r2SCAN+rVV10 on rescaled r2SCAN geometries run on dinickel silicide in Pnma, no. 62, He trapped at a vacancy of Ni, the lowest of the inequivalent Ni sites (remark: not checked against measurements; includes the vacancy's move to another kind of site) finished: log₁₀(N_vac/N_host) for a trapped He fraction of 0.5 at T = 100 °C = -41.1, log₁₀(N_vac/N_host) for a trapped He fraction of 0.5 at T = 400 °C = -23.1, log₁₀(N_vac/N_host) for a trapped He fraction of 0.5 at T = 800 °C = -14.7
r²SCAN run on ZrSi2 in Cmcm, He trapped at a vacancy of Zr (remark: not checked against measurements) finished: log₁₀(N_vac/N_host) for a trapped He fraction of 0.5 at T = 100 °C = -32.6, log₁₀(N_vac/N_host) for a trapped He fraction of 0.5 at T = 400 °C = -18.5, log₁₀(N_vac/N_host) for a trapped He fraction of 0.5 at T = 800 °C = -11.9